DFT results

According to LAK on r²SCAN geometries, an O atom (bonded to 2 In, 1 Ga and 1 Zn; 3.08 Å from the defect) at an O vacancy (charge 0; the missing O was bonded to 1 In, 1 Ga and 1 Zn; nearest metals In at 1.4 Å, Ga at 1.6 Å, Zn at 2.3 Å, Zn at 2.8 Å and Zn at 3.0 Å) in amorphous InGaZnO₄ (a-InGaZnO₄) (remark: such values missed their lab check; a learned potential made the glass) has a C_Q(¹⁷O) of 2.76 MHz. According to harmonic transition-state theory on optB88-vdW//rev-vdW-DF2, TiF₄(ads) + AlI₂(ads) → AlFI₂(ads) + TiF₃(ads) on Al-terminated γ-TiAl(110) (remark: the same calculation in rev-vdW-DF2 missed its lab check on barriers) has a base-10 logarithm of the per-site forward rate constant in s⁻¹ at 200 °C and unit coverages of 6.8, a base-10 logarithm of the per-site forward rate constant in s⁻¹ at 300 °C and unit coverages of 7.9, a base-10 logarithm of the per-site forward rate constant in s⁻¹ at 400 °C and unit coverages of 8.7 and a base-10 logarithm of the per-site reverse rate constant in s⁻¹ at 300 °C and unit coverages of 12.2.